[r²SCAN+rVV10] CaGeTe2 in Pm, no. 6 (remark: the crystal is unstable): energy required to release Te as the elemental solid = -0.05 eV per Te atom
[r²SCAN+rVV10] InGeTe3 in P-31m: energy required to release Te as the elemental solid = 0.19 eV per Te atom, relative mass loss Δm/m0 for the first Te removal step = 33.6 %